Computed values

| Formula | Symmetry | Functional | Elastic constant C44 [GPa] | Poisson's ratio (Hill average) | Longitudinal speed of sound in a polycrystal [km/s] | Transverse speed of sound in a polycrystal [km/s] | Elastic Debye temperature [K] |
|---|---|---|---|---|---|---|---|
| MgCa2NAs | No. 123 | PET-OMat-S (machine-learned potential) | 58.91 | 0.184 | 6.442 | 4.007 | 488.3 |